Computed values

HSE12s run on CuAl8 [I4/mmm] finished: second-order elastic constant C33 = 150.9 GPa, second-order elastic constant C44 = 46.62 GPa, polycrystalline Poisson's ratio ν (Hill average) = 0.276, isotropic aggregate VP = 6.765 km/s, transverse elastic wave velocity in the polycrystal = 3.760 km/s, elastic Debye temperature θD = 497.4 K
r2SCAN run on Sr2Pt4Si3 [I-4m2], under biaxial strain of -1% in the (100) plane finished: electronic density of states near the Fermi level (within about 0.2 eV) = 0.570 states/eV per atom, ΔE vs. the undeformed cell = 2.131 meV/atom, half-trace of the in-plane stress tensor (compression negative) = -1.682 GPa
GFN1-xTB (tight binding) run on Pb4SSe2Te [R3m], R3m order with 10% unlike pairs finished: atomic volume = 26 Å3/atom
rev-vdW-DF2 run on Ni2CuTi5 [Imm2] finished: electronic density of states near the Fermi level (within about 0.2 eV) = 1.544 states/eV per atom
HSE06 run on KNaLiNiO2 [I-4m2] (remark: doubtful: the run may have ended in a false, metastable or unconverged electronic or spin state) finished: calculated energy gap = 0.0 eV
HSE06 run on Ge2Bi2Se5 [Cm] finished: calculated direct band gap = 0.776 eV
SOGGA run on MnFe14Si [Cmmm] finished: magnetization M = 1.8 μ_B/atom
PET-OMat-S (machine-learned potential) run on KInTe [Cmcm] finished: atomic volume = 38 Å3/atom